rutile GeO2 (space group P42/mnm), vacancy of Ge next to a vacancy of O, charge -1, spin 1/2, about Cs symmetry, nucleus: Ge with 6 O at 1.75 to 1.99 Å, 4.3 Å from the atom with the most spin
functional: DD-PBE0 on HSE06 geometries
remark: the isotropic part lacks core polarization
⁷³Ge Fermi contact hyperfine interaction: 1.31 MHz
anisotropic ⁷³Ge hyperfine coupling constant b (A∥ = a + 2b): 0.01 MHz

wurtzite AlN (space group P6₃mc, No. 186), Ge dopant on a N site (GeN), charge 0, spin 1/2, about C1 symmetry, nucleus: Ge with 4 Al at 2.24 to 2.28 Å, part of the defect and with the most spin
functional: HSE06
remark: the isotropic part lacks core polarization
⁷³Ge Fermi contact hyperfine interaction: 14.0 MHz
anisotropic ⁷³Ge hyperfine coupling constant b (A∥ = a + 2b): -31.9 MHz

zinc-blende GeSi, Si monovacancy (VSi), an ordered alloy, charge -3, spin 1/2, about C2v symmetry, nucleus: Ge with 3 Si at 2.43 to 2.47 Å, with the most spin, mean of 2 alike
functional: HSE06
remark: the isotropic part lacks core polarization
⁷³Ge Fermi contact hyperfine interaction: -207 MHz
anisotropic ⁷³Ge hyperfine coupling constant b (A∥ = a + 2b): -8.08 MHz

4H-CSi, H in an interstitial position complexed with a Ge dopant on a Si site (Hᵢ–Ge_{Si}), 4H polytype, charge 0, spin 1/2, on the quasi-cubic site of Si, about Cs symmetry, nucleus: Ge with 4 C at 1.95 to 1.96 Å, part of the defect, 2.5 Å from the atom with the most spin
functional: HSE06
remark: this charge is never the stable one; the isotropic part lacks core polarization
⁷³Ge Fermi contact hyperfine interaction: -6.06 MHz
anisotropic ⁷³Ge hyperfine coupling constant b (A∥ = a + 2b): -0.41 MHz

α-quartz O₂Si (space group P3₂21, No. 154), Ge dopant on a Si site complexed with a Ge dopant on a Si site (GeSi–GeSi), charge -1, spin 1/2, about C1 symmetry, nucleus: Ge with 4 O at 1.79 to 1.92 Å, part of the defect and with the most spin
functional: r2SCAN on HSE06 geometries
remark: this charge is never the stable one; the isotropic part lacks core polarization
⁷³Ge Fermi contact hyperfine interaction: -615 MHz
anisotropic ⁷³Ge hyperfine coupling constant b (A∥ = a + 2b): -11.2 MHz

diamond-cubic Ge, monovacancy (VGe), at the measured lattice, charge -1, spin 1/2, about Cs symmetry, nucleus: Ge with 4 Ge at 2.45 to 2.47 Å, 4.2 Å from the atom with the most spin, mean of 2 alike
functional: r2SCAN on HSE06 geometries
remark: probably depends on the cell's size; sensitive to the k-mesh; rough, as it's sensitive to the k-mesh; the isotropic part lacks core polarization
⁷³Ge Fermi contact hyperfine interaction: -7.34 MHz
anisotropic ⁷³Ge hyperfine coupling constant b (A∥ = a + 2b): -2.28 MHz

β-Ga₂O₃ (space group C2/m, No. 12), Ga monovacancy complexed with a Ge dopant on a Ga site (VGa–GeGa), charge 0, spin 1, on the Ga site with 4 O at a mean 1.84 Å and the Ga site with 4 O at a mean 1.84 Å, about C2h symmetry, nucleus: Ge with 6 O at 1.90 to 1.93 Å, part of the defect, 3.72 Å from the atom with the most spin
functional: DD-PBE0 on HSE06 geometries
remark: the isotropic part lacks core polarization
⁷³Ge Fermi contact hyperfine interaction: 0.27 MHz
anisotropic ⁷³Ge hyperfine coupling constant b (A∥ = a + 2b): -0.06 MHz

diamond cubic Si (space group Fd-3m, No. 227), Zn on a lattice site complexed with Ge on a lattice site (ZnSi–GeSi), charge -1, spin 1/2, about Cs symmetry, nucleus: Ge with 3 Si at 2.38 to 2.39 Å and 1 Zn at 2.55 Å, part of the defect and with the most spin
functional: DD-PBE0 on HSE06 geometries
remark: sensitive to the k-mesh; the isotropic part lacks core polarization
⁷³Ge Fermi contact hyperfine interaction: -45.8 MHz
anisotropic ⁷³Ge hyperfine coupling constant b (A∥ = a + 2b): -15.3 MHz

alpha-Al₂O₃ (space group R-3c, No. 167), O monovacancy complexed with a Ge dopant on an Al site (VO–GeAl), charge -2, spin 1/2, about C1 symmetry, nucleus: Ge with 2 O at 2.13 to 2.41 Å and 2 Al at 2.34 to 2.36 Å, part of the defect and with the most spin
functional: r2SCAN on HSE06 geometries
remark: the isotropic part lacks core polarization
⁷³Ge Fermi contact hyperfine interaction: -417 MHz
anisotropic ⁷³Ge hyperfine coupling constant b (A∥ = a + 2b): -27.6 MHz

beta-N₄Si₃, H in an interstitial position complexed with a Ge dopant on a Si site (Hᵢ–Ge_{Si}), charge 0, spin 1/2, about Cs symmetry, nucleus: Ge with 3 N at 1.85 to 1.88 Å, part of the defect and with the most spin
functional: PBEsol on HSE06 geometries
remark: this charge is never the stable one; the isotropic part lacks core polarization
⁷³Ge Fermi contact hyperfine interaction: -527 MHz
anisotropic ⁷³Ge hyperfine coupling constant b (A∥ = a + 2b): -18.4 MHz